{"formula": "an extra N atom in amorphous Ta4N5", "case": "in one cell, at the most stable site, with nearby atoms Ta 1.98, Ta 2.04, Ta 2.26, Ta 2.27, Ta 2.33 Å away, without zero-point energy", "xc": "RPBE on rescaled r2SCAN geometries", "remark": "not checked against measurements; a learned potential made the glass", "solution energy per atom at the most stable site relative to N2 gas [eV]": -1.28}
{"formula": "the reaction Co(PF3)2* → Co(PF3)* + PF3* on CoSi2(111)", "xc": "non-spin-polarized r2SCAN+rVV10//rev-vdW-DF2 in VASP", "remark": "the same calculation in rev-vdW-DF2 missed its lab check; these minima needn't be the lowest", "forward E_b with the local minimum just ahead of the TS on the path as initial state [eV]": 0.881, "reverse barrier from the local minimum just after the transition state [eV]": 0.289}
{"formula": "amorphous In-Ga-Zn oxide (In:Ga:Zn = 2:1:2)", "case": "O atom (bonded to 1 In, 1 Ga and 2 Zn; 3.21 Å from the defect) at interstitial H (charge -1; as H on metal; nearest metals Zn at 1.6 Å, Zn at 1.7 Å, Ga at 2.8 Å, Zn at 3.3 Å and Ga at 3.3 Å)", "xc": "HSE06 on r2SCAN geometries", "remark": "such values missed their lab check; a learned potential made the glass; usually not the lowest form at this charge", "¹⁷O quadrupole coupling constant (C_Q) [MHz]": 2.56}
{"formula": "Al(N(CH3)2)(Cp)* → Al(Cp)* + N(CH3)2* on Al/Rh-terminated RhAl(110)", "xc": "harmonic transition-state theory on rev-vdW-DF2", "remark": "this method missed its lab check on barriers", "log₁₀ of the forward rate constant k_f (s⁻¹) at 200 °C": 6.6, "log₁₀ of the forward rate constant k_f (s⁻¹) at 300 °C": 7.7, "log₁₀ of the forward rate constant k_f (s⁻¹) at 400 °C": 8.4, "log10 of the reverse reaction rate per site in s⁻¹ at unit coverages and 300 °C": 7.4}
{"formula": "perovskite CaTiO3 with 7 Hf for Ti in 8 formula units", "case": "one quasi-random cell, stress-free, space group P-1, pseudocubic axes a ≤ b ≤ c, single domain at 0 K and fixed strain", "xc": "LDA", "remark": "the same calculation in r2SCAN+rVV10 missed its lab check; r2SCAN+rVV10 overestimates undoped CaTiO3's permittivity", "avg. static dielectric constant κ": 38.8, "static dielectric constant ε_0 in the a direction": 50.7, "static relative permittivity along the b axis": 33.2, "static permittivity ε_c": 32.7}
{"formula": "second transition state in the aqueous cleavage of the Si-C bond of Si(OH)3-CH2SiH3 (a cluster model of SiC or SiCO) by water (helped by NH3)", "case": "3 further explicit waters, etchant at 1 mol/L, associative path; at this point: Si-C breaks and H transfer", "xc": "B3LYP-D4/C-PCM", "Si–C distance to the leaving group [angstrom]": 2.823, "magnitude of the imaginary wavenumber [1/cm]": 208}
{"formula": "HfO2/SiO2/Si(001) stack with Al doping in the dielectric", "case": "Si atom (bonded to 3 Si at 2.35 to 2.37 Å; 0.0 Å from the defect's centre; 0.4 Å into the Si from the Si/SiO2 interface at the channel's lower face) at a Si dangling bond (backed by three Si) (charge -1; 0.4 Å into the Si from the Si/SiO2 interface at the channel's lower face) in a stack", "xc": "HSE06 ΔSCF", "remark": "atoms' shifts narrowly missed their lab check; one small model of the interface; the frozen core made Si's shifts 12% too large in test molecules", "Si 2p BE shift vs. the same atom without the defect [eV]": -1.47}
{"formula": "CH3C(CH2)OH* ⟶ CH3C(CH)OH* + H* at the Si-terminated (011) facet of RhSi (MnP structure type, lattice constants b < a < c)", "xc": "rev-vdW-DF2", "remark": "not checked against measurements", "energy change of the surface reaction, each species adsorbed on its own [eV]": 0.03}
{"formula": "gas-phase reaction Al(CH3CH(CH3)O)Cl2 → AlHCl2 + CH3C(CH3)O", "xc": "ωB97M-V//PBE0-D3(BJ)", "remark": "not checked against measurements", "ΔH_r(T = 298 K) [kJ/mol]": 175.7}
{"formula": "amorphous InGaZnO4 with 6.9 OH groups/nm²", "case": "C atom (in a molecule with no bond to the surface; bonded to 3 H and Si; one of 3 alike) of intact adsorbed SiMe3(NMe2), at a coverage of 0.86/nm²", "xc": "HSE06 ΔSCF on r2SCAN+rVV10 geometries", "remark": "not checked against measurements; one small patch, and a learned potential made the glass; the surface is metastable, as it has a lower form", "C 1s CLS (reference: C bonded to 3 H and 1 Si in gaseous TMSDMA) [eV]": -1.07}
{"formula": "reaction Sc(cyclo[CCHCHCHCH])CpCl* → ScCpCl* + cyclo[CCHCHCHCH]* on Al/Sc-terminated Al3Sc(111)", "xc": "harmonic transition-state theory on optB88-vdW//rev-vdW-DF2", "remark": "the same calculation in rev-vdW-DF2 missed its lab check on barriers", "log₁₀ of the forward rate constant k_f (s⁻¹) at 200 °C": 5.8, "log₁₀ of the forward rate constant k_f (s⁻¹) at 300 °C": 7.0, "log₁₀ of the forward rate constant k_f (s⁻¹) at 400 °C": 7.9, "log10 of the reverse reaction rate per site in s⁻¹ at unit coverages and 300 °C": 8.9}
{"formula": "MoSi2 (C11b structure) with Mo replaced by Cl at the (112)[1-10] STGB", "case": "GB solute coverage = 1.22 atoms nm⁻²", "xc": "PBEsol + Landauer transport", "remark": "the same calculation in r2SCAN missed its lab check on pure metals' clean boundaries; may not be converged; sensitive to the cell, as the crystal has few channels", "solute contribution to the specific grain boundary resistance [fΩ m²]": 4.8, "ASR (area-specific resistance) [fΩ m²]": 18.5, "mean probability of electron backscattering at the interface [%]": 72.8, "areal Landauer conductance [×10¹⁵ S/m²]": 0.03928}
{"formula": "Al–O bond cleavage in AlF2(H2O)-OAl(OH)2(H2O) (a cluster model of Al2O3) by F⁻ in aqueous solution", "case": "3 additional explicit waters, etchant concentration 1 mol/L, via initial coordination of the entering group to the metal", "xc": "LC-ωPBE-D3(BJ)/SMD//B3LYP-D4", "remark": "this method missed its lab check; the metal has fewer neighbors than in many solids, so may react far more easily than its film; the metal may hold too few waters; ωB97M-V's barriers on metals are below measured ones; forms with a further bridge, which can be much lower, were left out", "Gibbs free energy barrier at 25 °C (largest rise from the reactants or any preceding minimum) [kJ/mol]": 38.8, "decadic logarithm of the Eyring–Polanyi rate per bond in s⁻¹ at 25 °C with etchant at 1 mol dm⁻³": 6.0}
{"formula": "isolated In⁰–Sn⁰ atom pair", "case": "lowest-energy electronic state found", "xc": "scalar-relativistic r2SCAN", "E(next) − E(lowest) for the electron configurations found at R = 0.8 Å [eV]": 0.21, "E(next) − E(lowest) for the electron configurations found at R = 0.9 Å [eV]": 0.94, "E(next) − E(lowest) for the electron configurations found at R = 1.2 Å [eV]": 0.09, "E(next) − E(lowest) for the electron configurations found at R = 1.3 Å [eV]": 0.75, "E(next) − E(lowest) for the electron configurations found at R = 2 Å [eV]": 0.35, "E(next) − E(lowest) for the electron configurations found at R = 2.2 Å [eV]": 0.20}
{"formula": "conversion of NH2OH and Si(OH)(SiH3)3 to Si(OH)(ONH2)(SiH3)2 and SiH4 in an aqueous medium", "case": "1 molar in pure water, molecules treated as undissociated, explicit solvent omitted", "xc": "r2SCAN-D4/SMD//B3LYP-D4", "remark": "checked against only a few measurements", "reaction Gibbs energy Δ_rG at 25 °C [kJ/mol]": -83.7}
{"formula": "tetragonal (P42/nmc) Hf0.5Zr0.5O2 co-doped with Gd on 12.5% and Ti on 6.25% of the cation sites, with compensating vacancies on 3.12% of the O sites", "case": "zero pressure, one Hf13Zr13Gd4Ti2O62 SQS", "xc": "r2SCAN", "remark": "not checked against measurements; the tetragonal cell is distorted, and is tetragonal only on average", "one third of the trace of the optical dielectric tensor": 4.80}